| Compound | Space group | Case | Method | Remark | c [angstrom] | d_max from Mn to its first coordination shell [angstrom] | measured |
|---|---|---|---|---|---|---|---|
| manganese telluride | P6_3/mmc | +1% biaxial strain parallel to (11-20) | PBEsol | doubtful | 6.251 | 3.126 | unstrained MnTe (α, NiAs type, P63/mmc): a = 4.13, c = 6.672 Å (175 K) |